DFT results

[r2SCAN meta-GGA] RuAuCd2In2 (No. 123) (remark: doubtful: the k-mesh, or the interpolation on it, may be too coarse): cell parameter a = 4.513 Å, cell length c = 26.28 Å
[HSE06 hybrid DFT] Cs2NaCoC6N6 (No. 225), +1.2% (001) biaxial strain: theoretical electronic band gap = 6.80 eV
[r2SCAN meta-GGA] Ca3PtPd8 (No. 166): DOS near EF (about ±0.4 eV) = 0.571 states/eV per atom, arithmetic mean of the Voigt and Reuss shear moduli = 44.44 GPa, Hill-averaged Young's modulus = 118.9 GPa, stiffness matrix element C11 = 183.6 GPa, stiffness matrix element C12 = 91.85 GPa, stiffness matrix element C13 = 84.20 GPa
[CAM-B3LYP] Zr2SnS6 (No. 164), -3.6% (0001) biaxial strain: theoretical electronic band gap = 4.02 eV
[DFT (PBEsol)] Ti2Mn2VNiAl2 (No. 115) (remark: doubtful): formation enthalpy = -0.30 eV/atom
[DFT (PBEsol)] In4Al3P4Sb3 (No. 160): volume = 26.9 Å³/atom
[PET-OMat-S (machine-learned potential)] CaFeAgSi2 (No. 119) (remark: not the ground state): arithmetic mean of the Voigt and Reuss shear moduli = 46.52 GPa, Hill-averaged Young's modulus = 118.3 GPa, stiffness matrix element C11 = 139.8 GPa, stiffness matrix element C12 = 46.37 GPa, stiffness matrix element C13 = 64.78 GPa, stiffness matrix element C33 = 148.9 GPa
[HSE06 hybrid DFT] In4TeS3 (C2/m), Cm order with 0% unlike pairs: theoretical electronic band gap = 1.45 eV
[DFT (PBEsol)] ZrPt2 (No. 71): volume = 17.1 Å³/atom
[HSE06+D3(BJ)] C6H4ClNO2 (No. 1), at 2 gigapascals (remark: doubtful): reciprocal of the direction-averaged inverse hole effective mass = 3.133 m_0
[WC] Ti2Al2C3 (No. 12): DOS near EF (about ±0.2 eV) = 0.398 states/eV per atom
[mBEEF] LuScTa2O8 (No. 3) (remark: doubtful: it includes the strain energy of another functional's geometry): formation enthalpy = -3.45 eV/atom